Calculated properties

binary-encounter-Bethe (BEB) theory on G0W0 levels//ωB97X-D3(BJ) predicts that gaseous CH2FCHF (name: 1,2-difluoroethyl radical) (remark: not checked against measurements) has a total electron-impact ionization cross section at 70 eV of 6.75 Å², a total electron-impact ionization cross section at 100 eV of 7.03 Å², a total electron-impact ionization cross section at 200 eV of 6.16 Å², a total electron-impact ionization cross section at 500 eV of 3.91 Å² and a total electron-impact ionization cross section at 1000 eV of 2.45 Å².

binary-encounter-Bethe (BEB) theory on G0W0 levels//ωB97X-D3(BJ) predicts that gaseous CoI(CO)3 (name: tricarbonyliodocobalt) (remark: not checked against measurements; a ground state's spin is unsure) has a total electron-impact ionization cross section at 70 eV of 17.3 Å², a total electron-impact ionization cross section at 100 eV of 17.3 Å², a total electron-impact ionization cross section at 200 eV of 14.7 Å², a total electron-impact ionization cross section at 500 eV of 9.21 Å² and a total electron-impact ionization cross section at 1000 eV of 5.77 Å².

binary-encounter-Bethe (BEB) theory on G0W0 levels//ωB97X-D3(BJ) gives gaseous HfF3 (name: hafnium trifluoride) (remark: not checked against measurements) a total electron-impact ionization cross section at 70 eV of 7.32 Å², a total electron-impact ionization cross section at 100 eV of 7.66 Å², a total electron-impact ionization cross section at 200 eV of 6.82 Å², a total electron-impact ionization cross section at 500 eV of 4.43 Å² and a total electron-impact ionization cross section at 1000 eV of 2.80 Å².

binary-encounter-Bethe (BEB) theory on G0W0 levels//ωB97X-D3(BJ) predicts that gaseous nPrSH (name: 1-propanethiol) (remark: not checked against measurements) has a total electron-impact ionization cross section at 70 eV of 13.2 Å², a total electron-impact ionization cross section at 100 eV of 12.6 Å², a total electron-impact ionization cross section at 200 eV of 9.70 Å², a total electron-impact ionization cross section at 500 eV of 5.56 Å² and a total electron-impact ionization cross section at 1000 eV of 3.33 Å².

binary-encounter-Bethe (BEB) theory on Hartree-Fock orbitals with an ωB97M-V threshold gives gaseous PtCpMe3 (name: (cyclopentadienyl)trimethylplatinum) (remark: not checked against measurements) a total electron-impact ionization cross section at 70 eV of 25.8 Å², a total electron-impact ionization cross section at 100 eV of 25.1 Å², a total electron-impact ionization cross section at 200 eV of 20.0 Å², a total electron-impact ionization cross section at 500 eV of 11.8 Å² and a total electron-impact ionization cross section at 1000 eV of 7.14 Å².

binary-encounter-Bethe (BEB) theory on G0W0 levels//ωB97X-D3(BJ) gives gaseous SiClBr (name: bromochlorosilylene) (remark: not checked against measurements) a total electron-impact ionization cross section at 70 eV of 11.1 Å², a total electron-impact ionization cross section at 100 eV of 10.3 Å², a total electron-impact ionization cross section at 200 eV of 7.66 Å², a total electron-impact ionization cross section at 500 eV of 4.26 Å² and a total electron-impact ionization cross section at 1000 eV of 2.52 Å².

binary-encounter-Bethe (BEB) theory on G0W0 levels//ωB97X-D3(BJ) predicts that gaseous PPhCl2 (name: dichloro(phenyl)phosphine) (remark: not checked against measurements) has a total electron-impact ionization cross section at 70 eV of 24.0 Å², a total electron-impact ionization cross section at 100 eV of 23.0 Å², a total electron-impact ionization cross section at 200 eV of 17.8 Å², a total electron-impact ionization cross section at 500 eV of 10.2 Å² and a total electron-impact ionization cross section at 1000 eV of 6.16 Å².

binary-encounter-Bethe (BEB) theory on Hartree-Fock orbitals with an ωB97M-V threshold gives gaseous SeMe(OtBu) (name: (tert-butoxo)(methyl)selenium) (remark: not checked against measurements) a total electron-impact ionization cross section at 70 eV of 18.7 Å², a total electron-impact ionization cross section at 100 eV of 18.2 Å², a total electron-impact ionization cross section at 200 eV of 14.4 Å², a total electron-impact ionization cross section at 500 eV of 8.45 Å² and a total electron-impact ionization cross section at 1000 eV of 5.11 Å².